Calculated properties

CH3CH2C(O)CHCHCHCH* → CH3CH2C(O)CHCHCHC* + H* on Ru(0001) by rev-vdW-DF2 (remark: not checked against measurements) => surface reaction energy ΔE, each adsorbate in its own cell -0.33 eV
CHC* → C2* + H* on Mo(110) by r2SCAN+rVV10//rev-vdW-DF2 (remark: not checked against measurements) => surface reaction energy ΔE, each adsorbate in its own cell -0.21 eV